{"compound": "La3RhSn3", "space_group": "C2/m", "method": "r2SCAN meta-GGA", "normalized volume derivative of the magnetic moment, (V/M)(dM/dV)": 0.24, "bulk modulus [GPa]": 67.4}
{"compound": "CsAgMnTe3", "space_group": "P21/m, no. 11", "method": "r2SCAN+rVV10", "net magnetization [μB per atom]": 0.52}
{"compound": "CaMgIn2", "space_group": "Fm-3m, no. 225", "method": "r2SCAN meta-GGA", "volume per atom [A^3/atom]": 25.2}
{"compound": "Ba2BiSbTe5", "space_group": "Cmc21, no. 36", "method": "r2SCAN+rVV10", "Fermi-level density of states g(EF) in the presence of SOC [per eV per atom]": 0.17}